BaZnCoF6 (barium zinc cobalt fluoride) [C2/c, monoclinic] by r2SCAN+U → Pugh's ductility index (B/G) 3.11, longitudinal sound velocity 4.59 km/s, transverse sound velocity 2.18 km/s, Debye-averaged speed of sound 2.45 km/s, Debye temperature 292 K, glass limit of κ_lat 0.80 W m-1 K-1